Computed values

[r2SCAN ΔSCF] a-InGaZnO₄ (cooling rate 270 K/ps), O atom (of a hydroxyl; neighbours Ga at 2.00 Å (which has 4 O), Zn at 2.04 Å (4 O), Zn at 2.10 Å (4 O); H at 0.983 Å; 0.98 Å from the defect) at interstitial H (charge +1; as a hydroxyl; nearest metals Ga at 2.4 Å, Zn at 2.4 Å, Zn at 2.6 Å, Zn at 2.9 Å and Zn at 3.2 Å) (remark: a learned potential made the glass; without the cell's charged background, about 0.2 eV higher per unit of positive charge): XPS chemical shift ΔEb of the O 1s level relative to its mean in the defect-free film = 2.02 eV
[r2SCAN+rVV10] a-Al₂O₃ surface, OH coverage 7.2 nm⁻², reaction O-H* + SiMe3(NMe2) → O-SiMe3* + HNMe2 (first ligand exchange), 1.11 nm² simulation cell (remark: not checked against measurements; one patch of a glass that a learned potential made): pre-reaction adsorption energy, negative when bound = -1.16 eV, overall reaction energy, from separated reactants to separated products = -1.03 eV, E_rxn at the most stable site found (separated products vs. separated reactants) = -1.09 eV, energy of the adsorbed products relative to the separated reactants, before desorption = -1.70 eV, energy cost of desorbing the gaseous product from the surface = 0.66 eV
[B2GP-PLYP-D3(BJ)//ωB97X-D3(BJ)] the gas-phase dissociative ionization e⁻ + GeOCl2 → GeCl2⁺ + O + 2 e⁻ (remark: not checked against measurements): reaction threshold energy from thermochemistry at 0 K = 13.43 eV
[RPBE on r2SCAN+rVV10 geometries] one Bi atom on free-standing monolayer 1H-MoS2 with a 21.8° tilt boundary of pentagons and heptagons, with S-S bonds (remark: the same calculation in r2SCAN+rVV10 missed its lab check): depth of the deepest binding site below the free-atom energy (positive if bound) = 0.16 eV, relative energy of the permeation transition state (reference: isolated atom) = 2.77 eV, energy at the global minimum site vs. adatom on the pristine sheet = -0.21 eV, saddle-point energy for permeation through the sheet, relative to an adatom on the pristine sheet = 2.72 eV
[ωB97X-D3(BJ)] gas-phase reaction Hf(CH3)2Cp2 + SiF(OSiH3)3 → Hf(CH3)Cp2F + Si(CH3)(OSiH3)3, second reactant: a molecular model of a fluoride; surface modeled: silica: 298 K reaction entropy at 1 bar = 0.1 J/(mol K), zero-point energy correction to the reaction enthalpy = 3.3 kJ/mol
[ωB97X-D3(BJ)] gaseous Te(OH)(OiPr), name: hydroxo(isopropoxo)tellurium: stockholder (Hirshfeld) charge on Te = 0.30 e, q_Hirshfeld(OH) = -0.15 e, net Hirshfeld charge on the OiPr ligand = -0.15 e
[PBEsol] Hf₀.₅Zr₀.₅O₂:Y (6.25 cat%) in the monoclinic P21/c phase with compensating V_O on 1.56% of sites, Hf₁₅Zr₁₅Y₂O₆₃ SQS supercell, one configuration, matched to the polar phase's (001) plane at -3% biaxial strain, own lowest-energy orientation (remark: not checked against measurements): total energy relative to the ferroelectric orthorhombic (Pca2_1) film = -27.2 meV per formula unit
[PBEsol ΔSCF on r2SCAN+rVV10 geometries] H/Si(100)-(2×1) (1 ML, one H per dimer atom), In atom (bonded to H and 3 Cl) of intact adsorbed InCl3, coverage 0.85 × 10¹⁴ cm⁻² (remark: not checked against measurements; at best metastable, as a reacted form is lower; less sure, as electrons probably drifted into a level that the hole pulls down): shift in In 3d5/2 core ionisation energy relative to indium attached to 3 Cl in InCl₃ gas = -2.82 eV